Formula	Symmetry	System	Functional	Remark	Result
Y6Sb5Se	C2/m	(010) surface, 6.4 Å slab	DFT-r2SCAN	-	near-Fermi-level density of states (DOS, window half-width ≈ 0.2 eV) 0.522 states/eV per atom
ZnIrTaMg	F-43m	-	DFT-r2SCAN	-	ΔEf -0.37 eV/atom
Zn2Ti3N	P4_132	neutral titanium vacancy defect, 24-atom cell, chemical potentials of the pure elements	MS0	doubtful: it includes the strain energy of another functional's geometry	E_f 2.53 eV
Ga2Ru	Fddd	-	TM	doubtful: the cell isn't fully relaxed	volume 13.9 Å³/atom
Nb2CN	P-6m2	silicon substituting for carbon, site fraction 1/8	r2SCAN+SOC	-	energy of substitution 4.10 eV
Ni3Ga7	Im-3m	neutral Ni interstitial, 40-atom cell	HSE12s	-	near-Fermi-level density of states (DOS, window half-width ≈ 0.4 eV) 0.203 states/eV per atom
Ag3Pt5	Cm	neutral platinum vacancy defect (site 3 of 3), 32-site supercell, μ_Pt at the Pt-rich limit	DFT-PBEsol	-	E_f 1.61 eV
NbMo2TiC4	P-1	neutral niobium on the molybdenum site, 32-atom cell, chemical potentials of the pure elements	DFT-r2SCAN	-	E_f -1.27 eV
Mo2WTaC4	P3m1	(11-20) surface, 7.3 Å slab	r2SCAN+SOC	doubtful: it includes the strain energy of another functional's geometry	E_surf 3.46 J/m²
PtTeSe4	C2/m	antimony substituting for selenium (2-fold site), site fraction 1/24	N12	-	near-Fermi-level density of states (DOS, window half-width ≈ 0.4 eV) 0.382 states/eV per atom
PdRb2F5	P4/mmm	oxygen substituting for fluorine (6-fold site), site fraction 1/20	DFT-PBEsol	-	near-Fermi-level density of states (DOS, window half-width ≈ 0.4 eV) 0.153 states/eV per atom
In2Zn	Fm-3m	neutral oxygen interstitial, 24-site supercell, μ_Zn at the Zn-rich limit	r2SCAN+rVV10	-	E_f -1.60 eV